PtNiSi (F-43m) (at 2.5 GPa) was studied in PBEsol (remark: without LO-TO splitting), where its maximum zone-center phonon frequency (no LO-TO splitting) equals 287 cm-1.
Within PBE, ZrSnS4 (Imma) (on the lattice of TiSnS4) (remark: without LO-TO splitting) is found to have a maximum zone-center phonon frequency (no LO-TO splitting) of 339 cm-1.